Formula & Space group & Method & Theoretical band gap [eV] \\
\hline
CaBeVN3 & Cc & r2SCAN & 1.91 \\